Ba2MnTeSe2 (No. 62) | r2SCAN+rVV10 | modulus of rigidity (G) 21.5 GPa | Young's modulus E 54.5 GPa | transverse contraction ratio 0.27 | mass per unit volume 5.32 g/cm^3 | bulk modulus (K) 39.4 GPa | universal anisotropic index 0.12